We ran HSE06 on HfRu2In (P4/mmm, #123) and found that its near-Fermi-level density of states (DOS, window half-width ≈ 0.2 eV) is 0.389 states/eV per atom and its average Fermi velocity is 5.820 10⁵ m/s. When Mo2IrSi3 (P4/mmm) is calculated with rev-vdW-DF2, the near-Fermi-level density of states (DOS, window half-width ≈ 0.2 eV) is 0.630 states/eV per atom. We ran PBEsol on Pd2AuIn4 (C2/m, #12) (+3% shear strain between [010] and [001]) and found that its near-Fermi-level density of states (DOS, window half-width ≈ 0.2 eV) is 0.400 states/eV per atom, its elastic strain energy is 2.344 meV/atom and its τ is 1.038 GPa. When ScZr2Al (P4/mmm, #123) is calculated with HSE06, the near-Fermi-level density of states (DOS, window half-width ≈ 0.2 eV) is 0.876 states/eV per atom, the Voigt–Reuss–Hill shear modulus is 44.54 GPa, the E_Hill is 114.6 GPa, the C11 is 138.8 GPa, the C12 is 72.83 GPa and the C13 is 62.56 GPa. When ZrNbSiC (P-6m2) (on the lattice of ZrNbAlC) is calculated with PBEsol, the near-Fermi-level density of states (DOS, window half-width ≈ 0.2 eV) is 0.500 states/eV per atom. When Pd5Ag3 (Cmmm) is calculated with SCAN, the near-Fermi-level density of states (DOS, window half-width ≈ 0.2 eV) is 0.769 states/eV per atom. When HfTiAuCu (P4mm) is calculated with mBEEF, the near-Fermi-level density of states (DOS, window half-width ≈ 0.2 eV) is 0.522 states/eV per atom and the average Fermi velocity is 4.233 10⁵ m/s. When ordered Sn0.5Ge2.5C (Cmm2, #35) is calculated with LAK, the near-Fermi-level density of states (DOS, window half-width ≈ 0.2 eV) is 0.086 states/eV per atom. When Ta2Mo3 (I4/mmm) (on the lattice of W2Mo3) is calculated with PBEsol, the near-Fermi-level density of states (DOS, window half-width ≈ 0.2 eV) is 0.507 states/eV per atom, the free-carrier plasma energy averaged over all directions is 7.517 eV, the unscreened plasma energy in the basal plane is 7.765 eV, the free-carrier plasma energy in the c direction is 6.994 eV, the directionally averaged resistivity–mean free path product is 7.532 10⁻¹⁶ Ω m² and the resistivity–mean free path product in the basal plane is 7.023 10⁻¹⁶ Ω m². When Ti2NiB2 (P4/mbm) is calculated with vdW-DF-cx, the near-Fermi-level density of states (DOS, window half-width ≈ 0.2 eV) is 0.631 states/eV per atom. When Zr6C2B (P-31m) (on the lattice of Zr6C2N) is calculated with optB88-vdW, the near-Fermi-level density of states (DOS, window half-width ≈ 0.2 eV) is 0.857 states/eV per atom. When PtB (Pnma, #62) is calculated with PBEsol, the near-Fermi-level density of states (DOS, window half-width ≈ 0.2 eV) is 0.181 states/eV per atom. When TiNbWAl (P4mm, #99) is calculated with PBEsol, the near-Fermi-level density of states (DOS, window half-width ≈ 0.2 eV) is 0.562 states/eV per atom, the average Fermi velocity is 2.760 10⁵ m/s, the Voigt–Reuss–Hill shear modulus is 76.02 GPa, the E_Hill is 198.6 GPa, the C11 is 273.6 GPa and the C12 is 136.2 GPa. When MgPdZn2 (I4/mmm, #139) is calculated with optB86b-vdW, the near-Fermi-level density of states (DOS, window half-width ≈ 0.2 eV) is 0.226 states/eV per atom and the average Fermi velocity is 10.01 10⁵ m/s. We ran HSE06 on γ-TiCu (P4/nmm) (-1.5% biaxial strain in the (110) plane) and found that its near-Fermi-level density of states (DOS, window half-width ≈ 0.2 eV) is 0.427 states/eV per atom, its average Fermi velocity is 4.948 10⁵ m/s, its elastic strain energy is 6.342 meV/atom and its average in-plane stress (σ_xx + σ_yy)/2 (tensile > 0) is -4.980 GPa. When ZrCr2SiC4 (P3m1) (on the lattice of TiCr2SiC4) is calculated with HSE06, the near-Fermi-level density of states (DOS, window half-width ≈ 0.2 eV) is 0.152 states/eV per atom. When Rh2CuAl (P4/mmm, #123) is calculated with LDA, the near-Fermi-level density of states (DOS, window half-width ≈ 0.2 eV) is 0.974 states/eV per atom and the average Fermi velocity is 2.812 10⁵ m/s. We ran r2SCAN+SOC on Nb3W2Mo (P2/m, #10) (+1.5% uniaxial strain along [001]) and found that its near-Fermi-level density of states (DOS, window half-width ≈ 0.2 eV) is 0.630 states/eV per atom. We ran r2SCAN+rVV10 on Pt2Mo-type VNi2 (Immm) (+1% uniaxial strain along [001]) and found that its near-Fermi-level density of states (DOS, window half-width ≈ 0.2 eV) is 0.806 states/eV per atom, its average Fermi velocity is 3.627 10⁵ m/s, its elastic strain energy is 0.929 meV/atom and its axial stress under uniaxial loading (tensile positive) is 2.721 GPa. We ran HISS on tetragonal Pt2Si (+1.8% shear strain between [110] and [001]) and found that its near-Fermi-level density of states (DOS, window half-width ≈ 0.2 eV) is 0.194 states/eV per atom, its average Fermi velocity is 13.04 10⁵ m/s, its elastic strain energy is 1.121 meV/atom and its τ is 1.324 GPa. We ran HSE06 on Ir5Al4Ge (P4/mmm) (+2% uniaxial strain along [110]) and found that its near-Fermi-level density of states (DOS, window half-width ≈ 0.2 eV) is 0.198 states/eV per atom, its elastic strain energy is 4.967 meV/atom and its axial stress under uniaxial loading (tensile positive) is 5.766 GPa. When Ba4Zn (I4/mmm, #139) is calculated with LDA, the near-Fermi-level density of states (DOS, window half-width ≈ 0.2 eV) is 1.552 states/eV per atom. We ran MS-B86bl on MgLaPd2 (R-3m, #166) and found that its near-Fermi-level density of states (DOS, window half-width ≈ 0.2 eV) is 0.457 states/eV per atom and its average Fermi velocity is 5.233 10⁵ m/s. We ran BLYP on Ba2TiTaO6 (Fm-3m, #225) and found that its near-Fermi-level density of states (DOS, window half-width ≈ 0.2 eV) is 0.230 states/eV per atom. We ran LDA on AlAsTe2 (R3m, #160) and found that its near-Fermi-level density of states (DOS, window half-width ≈ 0.2 eV) is 0.339 states/eV per atom and its average Fermi velocity is 6.848 10⁵ m/s. We ran r2SCAN on Nb3Rh (P4/mmm, #123) and found that its near-Fermi-level density of states (DOS, window half-width ≈ 0.2 eV) is 0.825 states/eV per atom, its average Fermi velocity is 4.013 10⁵ m/s and its total-energy difference E − E_Pm-3n is 65.03 meV/atom. We ran HSE06 on CaHfAu2 (P4/mmm, #123) and found that its near-Fermi-level density of states (DOS, window half-width ≈ 0.2 eV) is 0.473 states/eV per atom and its average Fermi velocity is 5.890 10⁵ m/s. We ran HSE06 on C49 HfSi2 (Cmcm) (+1% biaxial strain in the (010) plane) and found that its near-Fermi-level density of states (DOS, window half-width ≈ 0.2 eV) is 0.242 states/eV per atom, its elastic strain energy is 3.162 meV/atom and its average in-plane stress (σ_xx + σ_yy)/2 (tensile > 0) is 2.908 GPa. When K (Im-3m) (+2% biaxial strain in the (001) plane, other dimensions held) is calculated with AM05, the near-Fermi-level density of states (DOS, window half-width ≈ 0.2 eV) is 0.768 states/eV per atom, the average Fermi velocity is 8.216 10⁵ m/s, the elastic strain energy is 1.125 meV/atom and the average in-plane stress (σ_xx + σ_yy)/2 (tensile > 0) is 0.137 GPa. We ran PBEsol+SOC on ScTi3N4 (Pm-3m, #221) and found that its near-Fermi-level density of states (DOS, window half-width ≈ 0.2 eV) is 0.396 states/eV per atom. When ErZnAsO (R-3m, #166) is calculated with PBEsol+SOC, the near-Fermi-level density of states (DOS, window half-width ≈ 0.2 eV) is 1.527 states/eV per atom, the max. atomic spin moment m_s is 2.527 μ_B and the largest orbital moment magnitude on any atom is 3.146 μ_B. When Ti2Sn (Cmmm, #65) is calculated with r2SCAN, the near-Fermi-level density of states (DOS, window half-width ≈ 0.2 eV) is 0.997 states/eV per atom.